DFT results

Formula & Case & Functional & Result \\
\hline
2H-AlN & substitutional cobalt on the aluminum site, charge -2, spin 1, about C1 symmetry, nucleus: Al with 4 N at 1.88 to 1.89 Å, 5.02 Å from the atom with the most spin & DD-PBE0 on HSE06 geometries & quadrupole coupling eQVzz/h of ²⁷Al -0.41 MHz; net spin on the atom (in its Voronoi cell) 0.002 electrons \\
alpha-Al₂O₃ & rhodium interstitial, charge +2, spin 1/2, about Ci symmetry, nucleus: Al with 6 O at 1.80 to 2.09 Å and 1 Rh at 2.27 Å, 2.27 Å from the atom with the most spin, mean of 2 alike & HSE06 & quadrupole coupling eQVzz/h of ²⁷Al -3.13 MHz; field-gradient asymmetry η 0.06; net spin on the atom (in its Voronoi cell) -0.005 electrons; net s spin on the atom (in its PAW sphere) -0.001 electrons; net p spin on the atom (in its PAW sphere) -0.002 electrons; net d spin on the atom (in its PAW sphere) -0.001 electrons \\